[transition-state theory on optB88-vdW//r2SCAN+rVV10 (no better than guessing on published processes)] bare TiN(100) versus amorphous SiO2 with 4.1 OH per nm², initial uptake of MoOF4 after the inhibitor aniline (100 Pa; a full layer wherever it stays), precursor at 10 Pa (remark: r2SCAN+rVV10 missed its lab check on sticking probabilities; first steps on ideal surfaces, not a film's selectivity; one patch of a glass that a learned potential made; the slab has a lower form; this approach missed its lab check on selectivity; uptake on TiN(100) is rough): log10 of the uptake rate on TiN(100) over that on SiO2 at 250 °C = -9.3, log10 of the uptake rate on TiN(100) over that on SiO2 at 400 °C = -7.4, log10 of the uptake rate on TiN(100) over that on SiO2 at 550 °C = -5.9